Calculated properties

| Formula | Space group | System | Method | Result | experimental value |
|---|---|---|---|---|---|
| K2ZnS2 | Ibam | (110) surface | r2SCAN | surface energy γ 0.30 J/m^2 | - |
| ordered Mg0.5Hg0.5Te | I-42d | - | r2SCAN+rVV10 | crystallographic density Dx 5.86 g/cm³; decomposition energy ΔEd (compound minus competing phases) 15 meV atom⁻¹; cohesive energy (E_coh) 2.47 eV/atom | - |
| OsGe2 | C2/m | - | r2SCAN | √⟨v_F²⟩ 2.00 10⁵ m/s; intraband plasma frequency for a-axis polarisation 0.74 eV; b-axis plasma energy ħω_p 0.64 eV; ωp,c 1.06 eV | - |
| orthorhombic ZnGeN2 | Pna21 | - | Boltzmann equation in r2SCAN | r2SCAN BTE coherent share of κ_lat at 300 K 0.32 %; ratio of maximum to minimum directional lattice thermal conductivity at 300 K from the Boltzmann transport equation with the r2SCAN functional 1.07; lowest principal lattice thermal conductivity at 300 K from the phonon Boltzmann equation with r2SCAN force constants 61.87 W/m-K; average phonon linewidth-to-frequency ratio at 300 K from the Boltzmann transport equation with r2SCAN 0.73 %; Tr(κL)/3 at 300 K from DFT (r2SCAN) and the Boltzmann transport equation 64.03 W/m-K; direction-averaged κL (r2SCAN, 300 K, 20 nm grains) 6.83 W/m-K | - |
| Fe4ZrSi2 | Pnnm | - | r2SCAN+DMFT at 600 K with a fixed double counting | daylight transmittance of a 10 nm film of the metal from dynamical mean-field theory 24 %; paramagnetic gap from the DMFT optics calculation 0.0 eV; ratio of DMFT to DFT optical spectral weight up to 0.5 eV 92 %; DMFT absorption coefficient at 5000 nm 25.1 per μm; DMFT reflectance at 5000 nm 82 %; share of incident solar energy absorbed by a flat surface in DMFT 41.1 % | - |
| Ti3Ge | P63/mmc | no spin | r2SCAN | crystallographic density Dx 5.64 g/cm³; cohesive energy (E_coh) 4.92 eV/atom; density of states at the Fermi level 0.902 per eV per atom | - |
| HfRu6P4 | P-6m2 | - | r2SCAN | current spin polarisation (positive for majority spin) 0.00 %; lowest plasma frequency ωp along any direction 2.20 eV; maximum directional plasma frequency ωp,max 3.86 eV; ρ0λ 21.8 10⁻¹⁶ Ω m²; resistivity–mean free path product along the most favorable axis 12.6 10⁻¹⁶ Ω m²; resistivity–mean free path product along the least favorable axis 34.3 10⁻¹⁶ Ω m² | - |
| beta-CrPO4 | Cmcm | - | Boltzmann equation in r2SCAN+U | relative contribution of phonon coherences to the lattice thermal conductivity at 300 K (BTE, r2SCAN+U) 0.70 %; r2SCAN+U BTE mode-averaged phonon linewidth normalized by frequency at 300 K 0.66 % | - |
| TiP2 | Pnma | - | r2SCAN | shear modulus G 96 GPa; modulus of elasticity 234 GPa | - |
| Mg3TeSe2 | Cmc21 | - | evGW0 from r2SCAN | evGW0 direct band gap 4.45 eV | - |
| rock-salt LaAs | Fm-3m | - | r2SCAN+rVV10 | shear modulus G 45 GPa; modulus of elasticity 112 GPa | - |
| PtHf3N | Cmcm | - | r2SCAN | cutoff MFP giving half of the total lattice thermal conductivity at 300 K by the BTE with the r2SCAN meta-GGA 24.7 nm; τ_4ph⁻¹/τ_tot⁻¹ for heat-carrying modes (r2SCAN-BTE, T = 300 K) 7.8 % | - |
| Cu2CdGeTe2S2 | C2 | - | r2SCAN | r2SCAN electron-phonon coupling constant λ at a doping of 0.1 holes per atom 0.29; ω_log (r2SCAN, 0.1 holes/atom) 11.1 meV; r2SCAN-based critical temperature for superconductivity in anisotropic theory under p-type doping of 0.1 holes per atom 0.0 K; r2SCAN superconducting transition temperature at a doping of 0.1 holes per atom 0.0 K | - |
| DyAgHg | P63/mmc | - | Meep, on r2SCAN | WGP ER (λ = 193 nm) 10.5 dB; wire-grid transmittance T at λ = 193 nm 25 % | - |
| CaGaSn | P63/mmc | (10-14) surface | r2SCAN | work function φ 4.05 eV | - |
| Zn4Mg2Sr | Immm | - | r2SCAN, from the optical spectrum | ωp,intra 5.59 eV | - |
| stannite Cu2CdSiTe4 | I-42m | - | r2SCAN+rVV10 | calculated electronic band gap 0.74 eV | - |
| Ti3Zn2Ga | Cmmm | (100) surface | r2SCAN | work function φ 4.02 eV | - |
| RuTaAs | Pnma | - | r2SCAN | E_f -0.44 eV/atom | - |
| AlSiTe | P-3m1 | - | r2SCAN | volume per atom 28.0 Å³ per atom | - |
| SrCaGe | Pnma | temperature: 300, carriers: electrons, doping: 19 | r2SCAN | longitudinal modulus used as AMSET input 68 GPa | - |
| Ga2MnO4 | Imma | - | r2SCAN+U | maximum local magnetic moment 4.17 Bohr magnetons; magnetization 0.00 T; ferromagnetic stabilization energy relative to the lowest competing magnetic order -40 meV per magnetic atom | Ga2MnO4 (cubic, Fd-3m): ordered moment 3.6 μB (for Mn, 4.2 K) |
| ZnFe2Sb2O10H2 | P21/c | - | HSE06, on the structure from r2SCAN+U | optical dielectric constant ε∞ calculated with HSE06 3.87 | - |
| Y2BC2 | I4/mmm | (103) surface | PBEsol | work function φ 3.45 eV | - |
| AlPd5Sb | P4/mmm | (001) facet | r2SCAN | work function φ 4.92 eV | - |
| FeNiCsF6 | Imma | - | r2SCAN+U | shear modulus G 33 GPa; modulus of elasticity 84 GPa | - |
| ZrP2O6F2 | P-3m1 | - | HSE06+D3 | volume per atom 13.7 Å³ per atom | - |
| Ca2N | R-3m | - | isotropic Eliashberg theory in r2SCAN | Tc (isotropic Migdal–Eliashberg) 0.0 K | - |
| AlPtCa | Pnma | (101) facet | r2SCAN | surface energy γ 0.84 J/m^2 | - |
| In4Ca3O9 | Cmm2 | - | HSE06 | calculated electronic band gap 2.60 eV | - |
| gittinsite (ZrCaSi2O7) | - | - | HSE06 | calculated lowest direct bandgap 6.64 eV | - |
| Ti5CN4 | C2/m | - | r2SCAN | calculated electronic band gap 0.00 eV | - |